DFT results

We ran PBE on the Fe2SiP(010) surface (Pmc21) (5.9 Å thick film) (remark: doubtful) and found that its work function is 3.9 eV. When Cu(Cd) in NaCdSb (Pnma) (substituted fraction x = 1/8) is calculated with r2SCAN, the lattice constant a is 7.919 Å, the lattice constant b is 4.694 Å, the lattice constant c is 8.433 Å, the mean distance from the doped site to its 4 nearest neighbours is 2.735 Å and the change in volume per atom is -2.999 %. We ran r²SCAN+rVV10 on I(Te) (site 3 of 5) in Bi2Sb4Te9 (P-1) (substituted fraction x = 1/18) (remark: doubtful: it includes the strain energy of another functional's geometry) and found that its substitution energy is -0.1 eV. We ran PBE on the (010) surface of BiVN2F2 (Cmmm) (15.1 Å film) and found that its net moment is 0.1 μB per atom.